Crystal	System	Theory	Remark	¹⁷O C_Q [MHz]
low-density a-InGaZnO₄ (ρ = 5.53 g/cm³)	O atom (bonded to 2 In and 1 Zn at 1.97 to 2.07 Å), defect-free, quenched sample 6	r2SCAN with semicore states	such values missed their lab check; a learned potential made the glass	4.79